DFT results

Task: estimate the PBEsol result for tetragonal BaTiO3 (P4mm) (+2.4% uniaxial strain along [110], other dimensions held).
Answer: mean distance to the nearest neighbour 2.099 Å, shortest distance from Ba to its first shell of neighbours 2.804 Å and longest distance from Ba to its first shell of neighbours 2.914 Å

Q: What does PBEsol give for PtPd2Ni5Si8 (Pm) (-4.5% biaxial strain in the (100) plane, other dimensions held)?
A: The mean distance to the nearest neighbour is 2.253 Å, the shortest distance from Pt to its first shell of neighbours is 2.341 Å and the longest distance from Pt to its first shell of neighbours is 2.752 Å.

Task: estimate the PBE result for hexagonal WN2 (P63/mmc, hexagonal) (uniaxially strained by +2.4% along [0001], zero transverse strain).
Answer: mean distance to the nearest neighbour 1.663 Å, shortest distance from W to its first shell of neighbours 2.123 Å and longest distance from W to its first shell of neighbours 2.123 Å

Task: estimate the rev-vdW-DF2 result for SnMoSTe3 (P3m1) (on the lattice of TiMoSTe3).
Answer: mean distance to the nearest neighbour 2.756 Å and mean distance from the Sn site to its 3 nearest neighbours 2.579 Å

Q: What does PBE give for CuGaSTe (I212121) (-2.4% biaxial strain in the (010) plane, other dimensions held)?
A: The mean distance to the nearest neighbour is 2.381 Å, the shortest distance from Te to its first shell of neighbours is 2.561 Å and the longest distance from Te to its first shell of neighbours is 2.586 Å.

Q: What does PBEsol give for monoclinic Ti3SiO8 (P2/m, monoclinic) (biaxially strained by -3.6% in the (001) plane, cell otherwise fixed)?
A: The mean distance to the nearest neighbour is 1.833 Å, the shortest distance from Ti to its first shell of neighbours is 1.872 Å and the longest distance from Ti to its first shell of neighbours is 1.958 Å.

Task: estimate the PBEsol result for orthorhombic CdZnSnO4 (Imma, orthorhombic) (uniaxially strained by -4.5% along [100], zero transverse strain).
Answer: mean distance to the nearest neighbour 2.022 Å, shortest distance from Zn to its first shell of neighbours 1.951 Å and longest distance from Zn to its first shell of neighbours 2.018 Å

Task: estimate the PBE result for a 2D slab of Sb3ScSe2Te4.
Answer: mean distance to the nearest neighbour 2.842 Å, height between the outermost atoms 7.097 Å, lattice constant a 4.161 Å, lattice constant b 7.355 Å and mean distance from the Sc site to its 6 nearest neighbours 2.877 Å

Q: What does PBE give for L10 ZnPt (P4/mmm) (on the lattice of FePt)?
A: The mean distance to the nearest neighbour is 2.695 Å and the mean distance from the Zn site to its 12 nearest neighbours is 2.705 Å.

Q: What does PBE+D3(BJ) give for trigonal ZrSSe (P-3m1, trigonal) (fixed SnSSe cell)?
A: The mean distance to the nearest neighbour is 2.637 Å and the mean distance from the Zr site to its 6 nearest neighbours is 2.637 Å.

Task: estimate the PBE result for a sheet of ZrSn3S4Se4.
Answer: mean distance to the nearest neighbour 2.637 Å, height between the outermost atoms 3.430 Å, lattice constant a 3.767 Å, lattice constant b 13.14 Å and mean distance from the Zr site to its 6 nearest neighbours 2.660 Å

Q: What does PBEsol give for Sc2InN3 (Immm) (+6.75% shear strain between [100] and [010])?
A: The mean distance to the nearest neighbour is 2.227 Å, the shortest distance from In to its first shell of neighbours is 2.271 Å and the longest distance from In to its first shell of neighbours is 2.330 Å.

Task: estimate the r2SCAN result for Si3C2Ge (Cm) (+1.5% biaxial strain in the (001) plane, other dimensions held).
Answer: mean distance to the nearest neighbour 1.993 Å, shortest distance from Si to its first shell of neighbours 1.884 Å and longest distance from Si to its first shell of neighbours 2.016 Å

Task: estimate the r2SCAN result for tetragonal ZrMoC2 (P4/mmm, tetragonal) (fixed TaMoC2 cell).
Answer: mean distance to the nearest neighbour 2.208 Å and mean distance from the Zr site to its 6 nearest neighbours 2.209 Å

Task: estimate the PBEsol result for rhombohedral Na2SnWO6 (R-3, rhombohedral) (biaxially strained by +1.5% in the (0001) plane, cell otherwise fixed).
Answer: mean distance to the nearest neighbour 2.041 Å, shortest distance from Na to its first shell of neighbours 2.430 Å and longest distance from Na to its first shell of neighbours 2.430 Å

Task: estimate the PBEsol result for trigonal RuZrTiN3 (P3m1, trigonal) (fixed HfZrTiN3 cell).
Answer: mean distance to the nearest neighbour 2.120 Å and mean distance from the Ru site to its 6 nearest neighbours 2.211 Å